Simulation summary

Compound; Case; Functional; Remark; Energy relative to the bulk rutile (P42/mnm) phase and free HF and H2O at 0 K [meV per cation]; Bulk transformation energy from rutile (P42/mnm) to the polymorph from which the slab was cut [meV per cation]
a free-standing (100) film of 8 cation layers cut from anatase (I41/amd) TiO2; 2×1 cell, with 2 × (O replaced by 2 F) on each face per 72 Å² cell; r2SCAN+rVV10; "not checked against measurements; these methods wrongly put other TiO2 phases below rutile"; 49.5; -4.3